First-principles data

optPBE-vdW run on Nb3MoRu [Cmcm], (010) surface, 16.1 Å film (remark: doubtful: it includes the strain energy of another functional's geometry) finished: surface energy σ = 2.91 J m-2
DFT-PBEsol run on ordered Cd0.875Hg0.125S0.25Se0.75 [P3m1, #156], neutral Hg-on-S antisite (next to 3 Cd and 1 Hg), 32 atoms per supercell finished: total magnetization of the cell = 0.089 μ_B, largest atomic spin magnetic moment = 0.009 μ_B
DFT-r2SCAN run on Ga2ScAlO6 [R3, #146] finished: polycrystalline shear wave velocity = 4.483 km/s, Debye temperature from elastic constants = 693.7 K
DFT-HSE06 run on Co2Ga2Sn [P-3m1], (0001) surface, 14.6 Å film finished: DOS within ~0.2 eV of EF = 0.527 states/eV per atom
r2SCAN+rVV10 run on AgCd2AlSe4 [I-42m, #121], neutral Al-site vacancy, 32-atom cell, chemical potentials of the pure elements finished: E_form = 5.22 eV
DFT-PBEsol run on iron tetranitride [P-1, #2], (110) facet, 3.6 Å thick finished: surface energy σ = -0.18 J m-2
DFT (LDA) run on vacancy-ordered double perovskite Rb2ZrCl6 [Fm-3m], neutral Cl interstitial, 36-atom cell, from the pure elements (remark: doubtful: it includes the strain energy of another functional's geometry) finished: E_form = 0.39 eV
PET-OMat-S (machine-learned potential) run on ordered In0.25Al0.75As0.75Sb0.25 [P3m1, #156], (11-20) facet, 4.2 Å thick finished: surface energy σ = 0.44 J m-2
DFT-HSE06 run on Sc3RhCo2 [P4/mmm, #123], (101) facet, 8.9 Å thick finished: computed bandgap = 0.00 eV
DFT (LDA) run on Sr2Sc2Bi2S [I4/mmm, #139], (100) facet, 9.7 Å thick (remark: doubtful: it includes the strain energy of another functional's geometry) finished: surface energy σ = 0.85 J m-2
PET-OMAD-S (machine-learned potential) run on PdAuIn2 [P4/mmm] finished: ΔEf = -0.30 eV per atom
SOGGA run on ordered Mg2Hf0.5Zr0.5FeRh4 [I4/mmm, #139] finished: DOS within ~0.4 eV of EF = 0.370 states/eV per atom, degree of spin polarisation around EF = -4.77 %, largest atomic spin magnetic moment = 3.211 μ_B